Computed values

FeRuSi$_8$ in Cmmm, #65 / HSE06 / average volume per atom: 15 Å³ per atom
B$_3$N$_2$P in Imm2, #44, +1.2% biaxial strain parallel to (100) / PBEsol / lowest zone-centre optic mode frequency (negative when imaginary): 360.6 cm-1